{"compound": "trigonal TiGdSbO₆", "space_group": "P312", "method": "r²SCAN", "modulus of elasticity in shear [GPa]": 70, "Young's modulus (Y) [GPa]": 184}
{"compound": "LuCuO2", "space_group": "R-3m", "method": "r²SCAN", "modulus of elasticity in shear [GPa]": 40, "Young's modulus (Y) [GPa]": 110}
{"compound": "Ruddlesden-Popper Fe₂Sr₃O₆", "method": "r2SCAN+U", "modulus of elasticity in shear [GPa]": 60, "Young's modulus (Y) [GPa]": 155}
{"compound": "orthorhombic FeW₂B₂", "space_group": "Immm", "method": "r²SCAN", "modulus of elasticity in shear [GPa]": 200, "Young's modulus (Y) [GPa]": 496}